DFT results

TlBiCl$_{6}$(11$\bar{1}$) [#12] | vdW-DF3-opt2 (remark: perhaps lowered by a distortion) | surface energy: 0.22 J/m2
Sc$_{4}$O$_{4}$SeS(10$\bar{1}$0) [#187] | band alignment in G0W0 (on r2SCAN's bands) | ionisation energy by G0W0: 6.10 eV | electron affinity by G0W0 at the most stable face: 3.13 eV
CsCo2P2 [I4/mmm] | r2SCAN+rVV10 | magnetic moment: 0.00 μB/atom
KTl$_{2}$InCl$_{4}$ [#42] | r2SCAN+rVV10 | volume: 27.2 Å³/atom
In displaced from its lattice site in InP at −2.5% strain | PBEsol with the dimer method | barrier against return: 0.588 eV
Al-doped 4H-SiC (N_Al = 10^20 cm⁻³, T$_{growth}$ = 2000 °C, anion share = 1) | HSE06 defect energies in mass action | log10 of the holes per cm³: 18.92 | supersaturation: -0.0652 eV
Mg$_{4}$PtO$_{6}$ [#12] | r²SCAN | volume: 10.4 Å³/atom
K$_{2}$Th$_{5}$Si$_{12}$ [#71] | GGA-PBE | magnetic moment: 0.00 μB/atom
Sr2BiCuO6 [C2/m] | r²SCAN | formation energy: -1.78 eV/atom
YZrGe [I4/mmm] | r2SCAN+rVV10 | density: 6.15 g/cm³ | energy above competing phases: 29 meV/atom | cohesive energy: 5.60 eV/atom | states at Fermi level: 0.83 per eV per atom
ZnSO$_{4}$ [#82] | r²SCAN | hole self-trapping energy: 0.93 eV | depth of the self-trapped hole's level: 2.44 eV
La(CN)$_{3}$(100) [#225] | r2SCAN+rVV10 | ionization potential: 7.37 eV
LiCl·H2O [Pmma] | r²SCAN | density: 1.80 g/cm³ | energy above competing phases: 6 meV/atom | cohesive energy: 3.55 eV/atom [measured: LiCl(H2O) (phase not stated): density 1.78 g/cm³ (298 K)]
UCoSb2 [P4/nmm] | r²SCAN | volume: 22.2 Å³/atom
Ba$_{4}$CuGaSi$_{2}$ [#8] | r²SCAN | formation energy: -0.38 eV/atom
half-Heusler HfPtGe [F-43m], (111) surface | r2SCAN+rVV10 | semilocal ionisation energy: 4.46 eV | semilocal electron affinity: 3.17 eV
Th$_{2}$Pt$_{2}$In [#127] | GGA-PBE | magnetic moment: 0.00 μB/atom
TlInCl$_{2}$ [#225] | r2SCAN+rVV10 | formation energy: -1.08 eV/atom
La2TbAl6 [P6/mmm] | BEEF-vdW (remark: 4f moments left out) | magnetic moment: 0.00 μB/atom
Si: silicon with 1 N and 2 O added, and 2 Si removed, in charge state −1, structure 701d43 | PBEsol | energy from the start: 0.04 eV
nadorite (PbSbO$_{2}$Cl) | HSE06+D3 | computed least direct gap: 2.75 eV | density: 7.29 g/cm³ | energy above competing phases: -71 meV/atom [measured: density 7.02 g/cm³ (nadorite)]
TmRhS$_{3}$ [#148] | HSE (remark: 4f levels left out) | computed least direct gap: 1.78 eV
ThCo$_{2}$Ge$_{2}$ [#139] | r²SCAN | formation energy: -0.57 eV/atom
TeClF$_{5}$ [#1] | r2SCAN+rVV10 | density: 3.63 g/cm³ | energy above competing phases: 9 meV/atom | cohesive energy: 3.13 eV/atom